Calculated properties

an Au(100) [Fm-3m] contact on MgSiAs2(100) [I-42d], coincidence cell 4 was studied in r²SCAN+rVV10 with HSE06 band edges (remark: this method failed a lab check: a barrier's change between two metals on one substrate), where its electron barrier equals 0.877 eV and its hole barrier equals 0.880 eV.
Within r²SCAN+rVV10, Mn2Au(001) [I4/mmm] on a MgSe2(100) [Pa-3] substrate (remark: this method failed a lab check: work of separation) is found to have a work of separation of 2.50 J/m².
Within r²SCAN+rVV10, Bi4Se3(0001) [R-3m] on a Cu2CdSnTe4(101) [I-42m] substrate is found to have a shortest distance across of 2.96 Å and an interface dipole of -0.484 eV.
Within r²SCAN+rVV10, PrH2(111) [Fm-3m] on a Gd2BiO2(101) [I4/mmm] substrate is found to have a work of separation of 1.23 J/m², a shortest distance across of 2.35 Å and a contact potential of -0.820 eV.
Within r²SCAN+rVV10, YSb(100) [Fm-3m] on an As2Te3(201) [C2/m] substrate is found to have a shortest distance across of 3.06 Å and an interface dipole of -0.310 eV.
Within a dielectric-dependent hybrid+SOC, NaTa0.25Nb0.75O3/SrTi0.75Ge0.25O3 on NaTa0.25Nb0.75O3(001) is found to have a hole barrier from the first layer into the second of -0.397 eV, a calculated first layer's gap of 3.69 eV and a calculated second layer's gap of 3.63 eV.
Within r²SCAN+rVV10, Fm-3m Rh(110) on I-43d Bi4Ge3O12(110) (remark: this method failed a lab check: work of separation) is found to have a work of separation of 1.73 J/m².
Ga3MgNi4 (space group R-3m, No. 166) was studied in r2SCAN meta-GGA, where its bulk modulus equals 149 GPa.